Computed values

| formula | symmetry | case | theory | remark | result |
|---|---|---|---|---|---|
| trigonal Na2MnF6 | P-31m | alternating spin-up and spin-down (11-20) planes | r²SCAN+rVV10 | - | largest spin moment on one atom 2.571 μB; energy relative to the ferromagnetic start -0.16 meV per Mn atom |
| cubic BaSrScFeO6 | F-43m | - | AM05 | not the ground state | largest spin moment on one atom 2.272 μB |